r²SCAN+rVV10 run on Ge(110) with H termination away from the reaction site, reaction SiF4(g) → SiF3* + F* (dissociative adsorption) at two bonded surface atoms (bare Ge and bare Ge), 1.36 nm² surface cell finished: length of the new Si-Ge bond in the product = 2.37 Å, length of the new F-Ge bond in the product = 1.77 Å